{"formula": "WCrO6", "sg": "P4/mmm", "xc": "PBEsol", "elastic stiffness constant C33 [GPa]": 588.2, "elastic stiffness constant C44 [GPa]": 67.04, "isotropic Poisson ratio (VRH)": 0.283, "longitudinal sound velocity vl (polycrystalline) [km s⁻¹]": 8.553, "polycrystalline transverse sound velocity [km s⁻¹]": 4.703, "θD from the mean sound velocity [K]": 668.4}
{"formula": "Hf2TiSe6", "sg": "P-3m1", "xc": "PBE+D3(BJ)", "atomic volume [Å³ per atom]": 22.9}